Simulation summary

* NaRbCO3 in P3m1, -0.5% [0001] uniaxial strain: GGA-PBEsol mean transverse strain 0.084 %
* Lu2CoIn3 in P63/mmc, -1.2% uniaxial strain along [0001]: GGA-PBEsol mean transverse strain 0.294 %
* MoTi2CN2 in P-3m1, +1.6% [1-100] uniaxial strain: r²SCAN mean transverse strain -0.404 %
* AlPt3Na in P6/mmm, -1% [0001] uniaxial strain: GGA-PBE mean transverse strain 0.275 %